Relaxed structures from a DFT study of interstitial O near the interface of amorphous Al2O3 on amorphous In3GaZn2O8

They can include metastable forms and reference structures, such as a clean host or a free molecule. Learned potentials proposed many of the starting structures, and made any amorphous part.

A periodic cell (Al52Ga10In30O159Zn20), relaxed in r2SCAN:
271
Lattice="11 0 0 0 11 0 0 0 26.1985" pbc="T T T"
O 0.362 10.108 0.2
In 8.277 3.505 0.339
O 7.534 9.452 0.256
In 2.536 3.753 0.623
O 5.554 7.12 0.604
Zn 3.571 0.365 0.789
Zn 6.924 0.21 0.853
O 9.247 5.184 0.977
Ga 5.731 5.233 1.057
In 3.484 7.453 1.103
In 9.395 9.133 1.119
O 5.964 3.177 1.16
O 1.34 7.756 1.17
O 3.851 5.212 1.417
In 0.104 6.05 1.427
Zn 0.036 2.459 1.596
O 9.169 2.255 1.707
O 3.28 9.689 1.733
O 3.29 2.061 1.913
Zn 1.343 9.742 1.956
O 1.031 4.001 2.265
O 9.437 7.493 2.423
O 5.84 0.115 2.458
O 0.856 0.823 2.55
O 8.841 10.555 2.571
Zn 8.463 5.72 2.684
In 5.321 2.129 2.817
O 6.534 5.629 2.754
O 3.954 7.277 3.16
Zn 4.124 5.203 3.416
Ga 10.325 0.128 3.502
Ga 2.33 1.566 3.464
Zn 8.859 2.759 3.526
O 0.581 6.534 3.614
O 0.233 9.467 3.616
In 4.3 9.482 3.562
O 7.159 1.986 3.945
O 9.444 4.531 4.008
Ga 10.194 7.742 4.129
O 4.713 3.55 4.218
O 6.167 8.934 4.204
In 7.27 10.717 4.172
O 3.556 0.406 4.264
In 0.652 4.455 4.315
Zn 2.326 7.147 4.29
O 10.039 1.536 4.596
In 6.43 6.9 4.571
O 2.66 5.315 4.821
O 1.778 2.606 4.876
O 8.547 7.155 5.032
O 2.967 8.746 5.209
Zn 1.192 9.509 5.351
In 6.33 2.901 5.639
O 8.859 10.19 5.574
O 6.86 5.016 5.683
O 10.866 8.121 5.892
Zn 4.308 0.529 6.043
O 6.345 0.511 5.987
In 8.969 5.024 6.061
In 3.17 3.914 6.177
O 0.117 4.866 6.305
O 5.169 6.957 6.272
In 9.178 1.07 6.474
Zn 1.207 1.607 6.507
O 4.531 2.397 6.617
O 8.153 2.978 6.75
O 1.223 10.678 6.835
In 8.896 8.44 6.859
Zn 0.405 6.591 7.065
In 3.906 8.29 7.126
Zn 5.881 5.511 7.323
O 10.647 1.984 7.508
O 4.3 10.338 7.609
O 2.141 2.87 7.713
O 9.384 6.455 7.654
O 1.813 7.785 7.851
O 7.173 8.774 7.988
In 6.441 10.799 8.004
O 4.19 4.749 8.074
Ga 0.955 9.495 8.19
O 8.373 0.583 8.382
In 4.006 2.59 8.703
O 10.198 9.176 8.748
O 5.959 1.757 8.915
In 7.805 2.807 8.858
O 6.855 4.847 8.911
In 0.401 3.05 9.07
Zn 8.664 5.624 9.251
O 4.375 8.08 9.257
O 9.487 3.887 9.698
Zn 2.313 7.519 9.797
O 1.821 9.689 9.818
In 3.956 10.173 9.85
In 6.597 8.22 9.929
O 3.236 1.14 10.011
In 4.852 5.228 10.05
In 9.269 0.114 10.18
O 6.083 10.262 10.174
Ga 10.186 8.079 10.299
O 10.852 1.393 10.379
O 1.854 3.752 10.366
O 8.53 7.236 10.387
O 0.548 6.916 10.559
Zn 1.471 0.447 10.661
O 4.638 3.284 10.731
Zn 5.986 1.712 10.93
O 7.977 1.721 10.87
O 3.225 6.319 11.053
O 6.045 6.527 11.136
Ga 2.992 2.729 11.544
O 9.887 9.543 11.479
In 1.419 5.312 11.801
In 9.315 2.964 11.851
O 3.747 9.614 11.969
Zn 7.914 6.392 12.111
In 4.513 7.569 12.211
O 2.081 1.277 12.328
O 10.953 3.915 12.512
O 7.971 4.526 12.507
O 6.297 8.64 12.606
O 5.312 1.283 12.681
Zn 5.548 10.401 12.75
O 2.861 4.046 12.85
O 9.976 1.317 13.256
Ga 9.937 8.999 13.262
O 8.72 7.597 13.442
Ga 0.784 1.456 13.583
In 2.484 9.569 13.618
O 0.644 8.477 13.726
O 0.912 5.806 13.856
O 3.495 7.653 13.947
Ga 5.884 2.103 14.201
O 5.739 3.951 14.173
Al 7.604 4.24 14.216
Zn 3.971 4.623 14.157
Al 0.069 4.306 14.252
O 7.694 2.43 14.477
In 7.161 8.533 14.542
O 6.319 10.459 14.646
O 1.299 10.988 14.599
O 0.875 2.823 14.793
O 9.371 9.907 14.804
O 9.412 4.527 14.875
Al 0.761 7.157 14.912
In 9.091 1.038 15.177
O 7.297 5.732 15.31
O 3.148 9.504 15.697
O 4.091 5.781 15.762
O 10.195 7.264 15.825
Al 3.711 7.752 15.767
O 5.188 1.599 15.906
Al 9.005 5.913 15.92
O 5.636 7.705 15.918
O 0.682 5 16.145
O 2.036 7.066 16.107
Al 6.072 0.066 16.255
Al 5.795 5.863 16.331
Al 9.749 8.951 16.291
Al 1.804 10.508 16.265
O 2.904 3.538 16.392
Al 1.201 2.559 16.515
Al 2.489 5.321 16.532
O 8.07 8.49 16.631
O 10.274 1.952 16.724
O 7.748 0.377 16.78
O 2.022 1.098 16.948
O 0.273 9.696 16.943
Al 4.457 2.869 16.966
O 0.38 4.08 17.24
O 5.661 4.198 17.194
O 5.473 9.852 17.393
Al 9.565 3.384 17.512
O 8.817 5.031 17.463
Al 6.531 8.291 17.48
O 7.865 2.803 17.911
O 6.611 6.399 17.942
O 3.881 7.745 17.859
Al 7.176 4.44 18.113
O 2.437 5.348 18.32
O 2.562 10.213 18.263
Al 7.836 1.126 18.368
Al 4.08 9.399 18.357
O 4.162 2.009 18.473
Al 0.806 9.591 18.687
Al 2.486 1.098 18.762
O 1.358 2.564 18.863
Al 2.7 6.968 18.91
Al 1.156 4.366 19.143
O 1.285 7.95 19.145
O 6.406 0.538 19.221
O 10.021 3.396 19.278
O 6.798 8.539 19.25
O 10.135 9.058 19.31
O 9.271 0.812 19.378
O 0.003 5.666 19.509
O 0.757 0.194 19.585
Al 10.816 1.816 19.591
Al 7.181 6.803 19.671
O 7.439 4.736 19.87
Al 10.64 7.39 19.915
Al 5.022 1.519 19.978
Al 9.381 4.988 20.015
O 8.896 6.771 20.011
O 4.501 9.352 20.16
Al 6.342 9.968 20.329
Al 9.439 10.303 20.299
O 3.31 0.863 20.438
O 3.413 6.755 20.511
O 1.881 4.282 20.886
O 5.903 6.396 20.864
O 5.862 2.826 20.956
O 7.935 10.181 21.116
O 0.399 1.894 21.317
Al 6.087 4.641 21.306
Al 4.793 7.76 21.285
O 5.516 0.349 21.439
Al 0.916 0.177 21.496
Al 3.75 10.451 21.522
Al 2.938 5.5 21.643
O 0.115 7.406 21.633
O 2.031 9.803 21.562
O 9.743 4.657 21.726
O 10.375 10.393 21.771
O 6.132 8.765 21.983
Al 1.377 3.08 22.093
O 4.346 4.568 22.206
Al 6.418 1.683 22.28
Al 1.662 8.142 22.404
Al 0.103 5.755 22.572
O 3.599 8.264 22.573
O 8.107 2.164 22.682
Al 7.527 9.508 22.692
O 7.136 4.79 22.819
O 1.89 6.307 22.791
Al 8.699 3.895 22.925
O 2.763 2.389 22.992
O 0.666 4.059 23.312
O 3.93 10.875 23.343
O 0.988 0.405 23.46
Al 4.12 3.395 23.522
O 8.962 8.857 23.5
Al 10.428 9.972 23.467
O 7.014 0.007 23.64
O 5.555 2.36 23.694
Al 2.619 0.864 23.908
O 0.719 8.783 23.878
O 10.04 5.932 23.967
O 4.989 6.409 24.057
Al 8.372 1.281 24.247
Al 6.53 5.72 24.233
Al 4.113 7.87 24.206
Al 5.364 10.755 24.39
Al 9.262 7.366 24.492
O 9.784 0.285 24.583
O 9.274 3.427 24.559
O 7.547 7.065 24.843
O 5.364 9.047 24.819
Al 10.977 4.014 24.923
O 3.986 3.388 25.296
O 2.796 8.04 25.346
Al 0.476 0.675 25.37
O 2.301 0.729 25.589
Al 5.653 2.571 25.614
O 6.558 4.56 25.567
Al 1.002 8.43 25.649
O 7.42 1.748 25.668
O 5.148 0.742 25.847
O 0.36 2.417 25.822
Al 6.535 8.17 25.831
O 10.233 7.828 25.874
O 1.024 5.006 25.968

A periodic cell (Al52Ga10In30O159Zn20, charge -1, net moment 1 μB), relaxed in r2SCAN:
271
Lattice="11 0 0 0 11 0 0 0 26.1985" pbc="T T T"
O 7.517 9.435 0.247
O 0.377 10.125 0.187
In 8.301 3.495 0.3
In 2.523 3.741 0.595
O 5.564 7.098 0.61
Zn 6.896 0.195 0.838
Zn 3.557 0.371 0.769
O 9.259 5.179 0.974
O 5.937 3.155 1.149
Ga 5.723 5.205 1.054
In 3.486 7.437 1.09
In 9.376 9.131 1.126
O 1.336 7.76 1.174
O 3.839 5.198 1.405
In 0.111 6.048 1.438
Zn 0.024 2.487 1.577
O 9.157 2.266 1.71
O 3.27 9.694 1.713
O 3.271 2.065 1.899
Zn 1.332 9.741 1.95
O 1.021 4.019 2.272
O 5.829 0.109 2.449
O 9.396 7.495 2.438
O 0.843 0.84 2.542
O 8.823 10.559 2.565
O 6.53 5.601 2.747
Zn 8.457 5.7 2.672
In 5.3 2.121 2.817
O 3.942 7.263 3.15
Zn 4.079 5.184 3.403
Ga 10.318 0.139 3.476
Ga 2.32 1.579 3.457
Zn 8.831 2.755 3.529
In 4.287 9.493 3.54
O 0.548 6.543 3.623
O 0.209 9.472 3.605
O 7.131 1.981 3.952
O 9.42 4.524 4.02
Ga 10.142 7.742 4.144
O 3.576 0.437 4.241
O 4.681 3.544 4.213
O 6.148 8.927 4.179
In 7.252 10.709 4.177
In 0.623 4.465 4.328
Zn 2.305 7.151 4.27
In 6.401 6.884 4.544
O 9.996 1.512 4.601
O 2.635 5.321 4.828
O 1.747 2.612 4.868
O 8.499 7.141 5.053
O 2.945 8.764 5.163
Zn 1.15 9.48 5.354
O 8.804 10.15 5.603
In 6.309 2.895 5.654
O 6.822 5.002 5.679
O 10.797 8.125 5.894
Zn 4.318 0.526 6.034
O 6.358 0.498 6.013
In 8.929 5.024 6.079
In 3.153 3.912 6.181
O 0.077 4.875 6.32
O 5.198 7.001 6.278
In 9.123 1.049 6.472
Zn 1.175 1.603 6.489
O 4.508 2.39 6.614
O 8.138 2.976 6.757
O 1.214 10.682 6.809
In 8.829 8.422 6.903
Zn 0.355 6.604 7.092
In 3.877 8.31 7.088
Zn 5.869 5.532 7.327
O 10.616 1.932 7.514
O 4.306 10.342 7.585
O 2.109 2.86 7.7
O 9.333 6.449 7.687
O 1.77 7.84 7.754
O 4.172 4.742 8.049
In 6.419 10.748 8.05
O 7.229 8.758 8.223
Ga 0.938 9.527 8.185
O 8.345 0.571 8.382
In 3.974 2.567 8.706
O 10.171 9.233 8.778
O 5.938 1.744 8.902
In 7.782 2.783 8.874
O 6.845 4.818 8.895
In 0.355 3.037 9.05
O 4.242 8.098 9.196
Zn 8.609 5.627 9.306
O 9.457 3.866 9.731
Zn 2.372 7.513 9.69
O 1.757 9.72 9.827
In 3.914 10.114 9.86
O 3.247 1.091 9.991
In 4.847 5.22 10.023
In 9.318 0.055 10.133
O 6.022 10.293 10.237
O 1.844 3.732 10.313
O 0.594 6.875 10.263
Ga 10.258 8.083 10.296
In 6.748 8.268 10.261
O 10.835 1.399 10.402
O 8.655 7.165 10.55
Zn 1.487 0.488 10.676
O 4.608 3.272 10.72
Zn 5.949 1.576 10.896
O 7.962 1.621 10.861
O 3.2 6.315 11.025
O 5.962 6.529 11.09
O 9.984 9.511 11.532
Ga 2.984 2.803 11.581
In 1.401 5.343 11.62
In 9.282 2.836 11.878
O 3.71 9.531 12.005
O 2.092 1.344 12.332
Zn 8.807 6.185 12.333
In 4.496 7.467 12.27
O 0.03 3.748 12.473
O 6.285 8.65 12.55
O 8.051 4.453 12.559
O 5.28 1.276 12.679
O 2.801 4.169 12.824
Zn 5.47 10.387 12.771
O 10.745 5.853 12.871
O 9.983 1.276 13.268
Ga 10.013 9.01 13.347
Ga 0.803 1.432 13.608
O 8.746 7.674 13.562
In 2.467 9.434 13.656
O 0.668 8.26 13.803
O 3.452 7.537 14.013
Ga 5.856 2.112 14.184
O 5.672 3.956 14.175
Al 7.556 4.222 14.246
Al 0.059 4.34 14.17
Zn 3.824 4.589 14.295
O 7.676 2.421 14.475
In 7.109 8.502 14.525
O 1.287 10.907 14.549
O 6.297 10.425 14.638
O 0.794 2.813 14.788
O 1.274 5.388 14.907
O 9.456 9.945 14.858
O 9.455 4.523 14.968
Al 0.796 7.064 15.125
In 9.13 1.086 15.223
O 7.279 5.693 15.342
O 3.135 9.464 15.706
O 5.194 1.59 15.889
O 4.012 5.788 15.872
O 10.202 7.223 15.937
Al 3.673 7.691 15.877
O 5.624 7.684 15.907
Al 8.972 5.921 15.97
Al 6.092 0.07 16.242
O 2.922 3.514 16.291
Al 9.743 8.945 16.33
Al 1.803 10.51 16.255
Al 5.742 5.84 16.357
O 1.976 7.143 16.421
Al 1.162 2.624 16.523
Al 2.249 5.234 16.515
O 8.05 8.489 16.614
O 7.763 0.399 16.77
O 10.312 1.989 16.77
O 1.999 1.12 16.897
Al 4.457 2.879 16.931
O 0.279 9.703 16.949
O 0.503 4.217 17.187
O 5.687 4.173 17.196
O 5.484 9.872 17.384
Al 9.735 3.522 17.486
O 8.841 5.106 17.535
Al 6.506 8.283 17.471
O 7.968 2.849 17.875
O 6.596 6.401 17.944
O 3.957 7.773 17.887
Al 7.212 4.434 18.107
O 2.571 10.242 18.24
Al 7.876 1.183 18.344
O 2.481 5.306 18.326
O 4.172 2.007 18.43
Al 4.092 9.431 18.358
Al 2.502 1.117 18.714
Al 0.814 9.596 18.681
Al 2.687 6.959 18.82
O 1.383 2.535 18.867
Al 1.094 4.362 19.03
O 6.44 0.577 19.206
O 1.306 7.98 19.178
O 6.796 8.552 19.238
O 10.086 3.441 19.292
O 10.124 9.064 19.284
O 9.28 0.839 19.383
O 0.002 5.709 19.51
O 0.742 0.174 19.596
Al 10.837 1.826 19.572
Al 7.181 6.815 19.663
Al 5.032 1.535 19.937
O 7.443 4.742 19.872
Al 10.644 7.413 19.918
Al 9.389 5.019 20.013
O 8.887 6.798 20.041
O 4.511 9.387 20.155
Al 6.359 9.989 20.31
Al 9.454 10.319 20.283
O 3.332 0.877 20.402
O 3.412 6.778 20.456
O 1.847 4.288 20.847
O 5.857 2.848 20.924
O 5.902 6.411 20.856
O 7.948 10.178 21.106
Al 4.776 7.773 21.244
O 0.392 1.888 21.316
Al 6.079 4.661 21.28
O 5.532 0.37 21.427
Al 0.909 0.178 21.485
Al 3.76 10.487 21.5
Al 2.925 5.502 21.556
O 0.108 7.43 21.641
O 2.051 9.827 21.575
O 9.724 4.683 21.74
O 10.378 10.38 21.77
O 6.126 8.767 21.968
Al 1.377 3.093 22.055
Al 6.396 1.724 22.246
O 4.334 4.582 22.168
Al 1.675 8.143 22.385
Al 0.125 5.76 22.546
O 3.605 8.244 22.565
O 8.093 2.133 22.693
O 1.907 6.307 22.743
Al 7.537 9.476 22.666
O 7.123 4.771 22.804
Al 8.682 3.865 22.903
O 2.764 2.39 22.96
O 0.682 4.064 23.291
O 3.929 10.881 23.331
O 0.978 0.406 23.469
Al 4.107 3.417 23.494
O 8.971 8.838 23.49
Al 10.439 9.961 23.463
O 5.548 2.377 23.672
O 7.011 10.944 23.656
Al 2.616 0.876 23.89
O 0.733 8.779 23.877
O 10.148 5.958 24.007
O 4.988 6.371 24.089
Al 8.313 1.181 24.228
Al 6.536 5.694 24.228
Al 4.103 7.83 24.192
Al 5.353 10.716 24.379
O 9.265 3.52 24.546
Al 9.283 7.359 24.491
O 9.772 0.269 24.577
O 7.562 7.039 24.83
O 5.345 9.013 24.817
Al 10.961 4.109 24.887
O 3.98 3.392 25.272
O 2.792 8.017 25.342
Al 0.467 0.705 25.352
O 2.297 0.782 25.578
O 7.418 1.737 25.649
Al 5.646 2.57 25.594
O 6.563 4.537 25.567
Al 1.001 8.435 25.648
O 5.144 0.728 25.824
O 0.328 2.454 25.804
Al 6.532 8.141 25.817
O 10.225 7.849 25.885
O 1.042 5.03 25.97

A periodic cell (Al52Ga10In30O159Zn20, charge +1, net moment 1 μB), relaxed in r2SCAN:
271
Lattice="11 0 0 0 11 0 0 0 26.1985" pbc="T T T"
O 0.363 10.114 0.205
In 8.305 3.492 0.329
O 7.531 9.444 0.261
In 2.544 3.762 0.614
O 5.575 7.112 0.63
Zn 6.897 0.196 0.838
Zn 3.566 0.37 0.779
O 9.251 5.176 1.001
Ga 5.743 5.223 1.063
In 3.498 7.45 1.104
In 9.397 9.142 1.111
O 5.973 3.174 1.17
O 1.352 7.763 1.181
O 3.861 5.21 1.431
In 0.102 6.068 1.414
Zn 0.052 2.479 1.575
O 9.189 2.251 1.72
O 3.286 9.697 1.733
O 3.307 2.065 1.916
Zn 1.348 9.734 1.953
O 1.05 4.004 2.271
O 9.421 7.506 2.432
O 5.846 0.106 2.474
O 0.868 0.836 2.547
O 8.845 10.555 2.576
Zn 8.463 5.719 2.693
In 5.331 2.13 2.821
O 6.531 5.615 2.783
O 3.955 7.288 3.175
Zn 4.124 5.199 3.418
Ga 10.34 0.138 3.472
Ga 2.344 1.569 3.453
Zn 8.88 2.748 3.533
O 0.576 6.546 3.617
O 0.238 9.475 3.622
In 4.295 9.489 3.559
O 7.172 1.985 3.95
O 9.453 4.521 4.021
Ga 10.186 7.754 4.124
O 4.713 3.543 4.243
In 7.272 10.702 4.152
O 3.565 0.414 4.274
In 0.658 4.474 4.303
Zn 2.321 7.159 4.285
O 6.139 8.942 4.272
O 10.055 1.504 4.628
In 6.418 6.893 4.57
O 2.661 5.321 4.824
O 1.789 2.608 4.875
O 8.536 7.129 5.038
O 2.937 8.771 5.223
Zn 1.165 9.524 5.372
In 6.349 2.889 5.648
O 8.832 10.137 5.571
O 6.864 4.987 5.721
O 10.852 8.115 5.894
Zn 4.347 0.524 6.033
O 6.4 0.544 6.01
In 8.98 5.029 6.058
In 3.186 3.897 6.154
O 0.136 4.864 6.311
O 5.14 6.911 6.264
In 9.14 0.999 6.457
Zn 1.164 1.64 6.462
O 4.534 2.385 6.633
O 8.212 2.966 6.76
O 1.007 10.74 6.839
In 8.884 8.408 6.865
Zn 0.413 6.596 7.063
In 3.909 8.284 7.11
Zn 5.865 5.494 7.335
O 10.586 2.198 7.388
O 4.308 10.333 7.589
O 2.103 2.825 7.711
O 9.39 6.434 7.663
O 1.804 7.811 7.835
O 7.159 8.76 7.979
In 6.459 10.79 8.014
O 4.166 4.716 8.075
Ga 0.919 9.504 8.196
O 8.409 0.588 8.387
In 4.012 2.571 8.705
O 10.175 9.152 8.752
O 5.977 1.749 8.918
In 7.811 2.801 8.869
O 6.844 4.832 8.91
In 0.407 3.107 9.109
O 4.382 8.067 9.232
Zn 8.652 5.618 9.258
O 9.486 3.881 9.714
Zn 2.302 7.531 9.789
O 1.835 9.675 9.796
In 3.975 10.144 9.841
In 6.592 8.207 9.924
O 3.281 1.115 10.001
O 10.927 1.296 10.131
In 4.826 5.224 10.059
In 9.266 0.107 10.216
O 6.102 10.255 10.164
Ga 10.176 8.067 10.305
O 1.887 3.777 10.364
O 8.521 7.228 10.389
O 0.541 6.905 10.544
Zn 1.524 0.436 10.641
O 4.642 3.276 10.727
Zn 5.983 1.68 10.928
O 7.993 1.72 10.875
O 3.215 6.335 11.044
O 6.031 6.525 11.128
O 9.892 9.538 11.483
Ga 3.009 2.753 11.565
In 1.417 5.331 11.812
In 9.24 3.002 11.925
O 3.743 9.607 11.962
Zn 7.89 6.427 12.127
In 4.511 7.56 12.225
O 2.057 1.307 12.29
O 10.939 3.915 12.492
O 7.918 4.557 12.511
O 6.293 8.632 12.611
O 5.299 1.278 12.675
Zn 5.532 10.392 12.771
O 2.868 4.072 12.853
O 9.974 1.307 13.21
Ga 9.936 9.006 13.273
O 8.715 7.61 13.448
Ga 0.778 1.454 13.572
In 2.482 9.552 13.621
O 0.641 8.475 13.723
O 0.894 5.811 13.848
O 3.489 7.644 13.952
Ga 5.882 2.094 14.196
O 5.723 3.94 14.19
Al 0.057 4.31 14.243
Al 7.573 4.256 14.226
Zn 3.952 4.609 14.204
O 7.704 2.432 14.415
In 7.154 8.536 14.555
O 6.317 10.469 14.645
O 1.309 10.994 14.582
O 0.867 2.826 14.773
O 9.396 4.537 14.849
O 9.376 9.921 14.808
Al 0.75 7.158 14.916
In 9.083 1.042 15.167
O 7.285 5.743 15.311
O 3.147 9.507 15.689
O 4.087 5.793 15.779
O 10.184 7.27 15.824
Al 3.706 7.755 15.78
O 5.192 1.605 15.901
Al 8.999 5.915 15.915
O 5.633 7.715 15.924
O 0.672 4.997 16.134
O 2.026 7.069 16.105
Al 6.068 0.07 16.259
Al 5.79 5.875 16.347
Al 9.748 8.96 16.299
Al 1.807 10.514 16.262
O 2.906 3.547 16.367
Al 1.195 2.564 16.5
Al 2.479 5.328 16.536
O 8.065 8.507 16.63
O 10.267 1.963 16.699
O 7.745 0.389 16.773
O 2.019 1.109 16.937
O 0.276 9.703 16.937
Al 4.458 2.877 16.962
O 0.38 4.08 17.236
O 5.662 4.205 17.196
O 8.815 5.028 17.45
O 5.47 9.858 17.395
Al 9.564 3.384 17.519
Al 6.531 8.3 17.487
O 7.864 2.804 17.912
O 6.614 6.408 17.945
O 3.874 7.753 17.855
Al 7.178 4.441 18.117
O 2.434 5.349 18.319
O 2.562 10.221 18.251
Al 7.836 1.127 18.368
Al 4.078 9.405 18.362
O 4.16 2.015 18.464
Al 0.806 9.595 18.683
Al 2.484 1.104 18.756
O 1.354 2.566 18.86
Al 2.699 6.97 18.91
Al 1.159 4.366 19.148
O 1.286 7.954 19.144
O 6.407 0.54 19.222
O 10.019 3.397 19.282
O 6.801 8.546 19.255
O 10.134 9.059 19.302
O 9.273 0.812 19.374
O 0.005 5.665 19.518
O 0.76 0.195 19.585
Al 10.818 1.817 19.598
Al 7.186 6.809 19.676
O 7.443 4.74 19.872
Al 10.643 7.393 19.917
Al 5.021 1.524 19.97
Al 9.382 4.99 20.029
O 8.9 6.774 20.016
O 4.502 9.357 20.162
Al 6.345 9.973 20.336
Al 9.44 10.302 20.298
O 3.314 0.867 20.43
O 3.419 6.755 20.505
O 5.862 2.833 20.949
O 1.892 4.278 20.882
O 5.907 6.4 20.867
O 7.938 10.181 21.122
O 0.404 1.894 21.32
Al 6.088 4.647 21.306
Al 4.793 7.763 21.282
O 5.519 0.356 21.443
Al 0.919 0.176 21.495
Al 3.754 10.461 21.521
Al 2.946 5.5 21.639
O 0.12 7.409 21.635
O 2.04 9.807 21.567
O 9.738 4.662 21.742
O 10.38 10.387 21.77
O 6.132 8.765 21.984
Al 1.388 3.078 22.091
O 4.351 4.572 22.211
Al 6.41 1.698 22.272
Al 1.67 8.142 22.405
Al 0.116 5.756 22.569
O 3.605 8.253 22.578
O 8.103 2.144 22.698
Al 7.535 9.49 22.691
O 7.136 4.779 22.82
O 1.9 6.308 22.786
Al 8.694 3.873 22.926
O 2.773 2.385 22.992
O 0.684 4.063 23.306
O 3.93 10.87 23.348
O 0.986 0.405 23.464
Al 4.123 3.398 23.525
O 8.973 8.845 23.502
Al 10.437 9.966 23.465
O 5.559 2.36 23.697
O 7.016 10.973 23.658
Al 2.619 0.862 23.908
O 0.728 8.781 23.883
O 10.1 5.941 23.996
O 4.997 6.396 24.088
Al 8.341 1.22 24.244
Al 6.541 5.706 24.239
Al 4.115 7.855 24.208
Al 5.361 10.736 24.393
Al 9.28 7.359 24.498
O 9.782 0.272 24.586
O 9.277 3.475 24.565
O 7.563 7.05 24.848
O 5.36 9.032 24.831
Al 10.977 4.06 24.908
O 3.995 3.389 25.302
Al 0.47 0.688 25.364
O 2.801 8.031 25.354
O 2.297 0.742 25.591
Al 5.665 2.576 25.615
O 6.568 4.546 25.576
O 7.428 1.74 25.671
Al 1.011 8.431 25.651
O 0.354 2.436 25.809
Al 6.541 8.153 25.83
O 5.155 0.736 25.85
O 10.243 7.822 25.891
O 1.037 5.02 25.976
